First-principles data

| formula | symmetry | case | functional | remark | result |
|---|---|---|---|---|---|
| Al₂Ir₃Ta | P4/mmm | - | HSEsol | - | electronic DOS in a window of about ±0.2 eV centered on the Fermi energy 0.195 states/eV per atom |
| B₂Ni₃ | Immm | -2% uniaxial strain along [001] | GGA-PBEsol | - | electronic DOS in a window of about ±0.2 eV centered on the Fermi energy 0.429 states/eV per atom; elastic strain energy 2.620 meV per atom; uniaxial tensile stress (negative in compression) -4.868 GPa |
| Pt3RhCo6 | P3m1 | - | HSE06 hybrid DFT | - | electronic DOS in a window of about ±0.2 eV centered on the Fermi energy 0.372 states/eV per atom; spin polarisation in the vicinity of the Fermi level -15.95 %; maximum local spin moment 2.301 Bohr magnetons |
| Nb3Ni2 | P63/mmc | - | DFT-LDA | - | electronic DOS in a window of about ±0.2 eV centered on the Fermi energy 1.242 states/eV per atom |
| FeIr₂Nb | P4/mmm | - | HSE06 hybrid DFT | - | electronic DOS in a window of about ±0.2 eV centered on the Fermi energy 0.252 states/eV per atom; spin polarisation in the vicinity of the Fermi level -53.26 %; maximum local spin moment 3.258 Bohr magnetons |
| L12 TiPt3 | Pm-3m | -2% uniaxial strain along [110] | WC | doubtful | electronic DOS in a window of about ±0.2 eV centered on the Fermi energy 0.477 states/eV per atom; mean magnitude of the group velocity on the Fermi surface 2.422 10⁵ m/s |
| AlFe₃Mn₂ | P4/mmm | on the lattice of Ti2Fe3Al | GGA-PBEsol | - | electronic DOS in a window of about ±0.2 eV centered on the Fermi energy 1.008 states/eV per atom; spin polarisation in the vicinity of the Fermi level 64.06 %; maximum local spin moment 2.087 Bohr magnetons |
| MnSe₄Si | C2/m | -0.5% biaxial strain in the (100) plane | optB86b-vdW | - | electronic DOS in a window of about ±0.2 eV centered on the Fermi energy 0.255 states/eV per atom; spin polarisation in the vicinity of the Fermi level -8.63 %; maximum local spin moment 2.864 Bohr magnetons |
| AlC₂Ta₂Ti₃ | P3m1 | on the lattice of Zr3Ta2AlC2 | TASK | - | electronic DOS in a window of about ±0.2 eV centered on the Fermi energy 0.412 states/eV per atom; spin polarisation in the vicinity of the Fermi level 29.42 %; maximum local spin moment 1.243 Bohr magnetons |
| Rh₇V | P6̄m2 | on the lattice of VCo7 | optB86b-vdW | - | electronic DOS in a window of about ±0.2 eV centered on the Fermi energy 0.850 states/eV per atom |
| AsAuN₂Ti₄ | P6̄m2 | - | MS1 | - | electronic DOS in a window of about ±0.2 eV centered on the Fermi energy 0.417 states/eV per atom |
| AgF₆Re | R3̄ | - | r2SCAN meta-GGA | doubtful | electronic DOS in a window of about ±0.2 eV centered on the Fermi energy 0.690 states/eV per atom |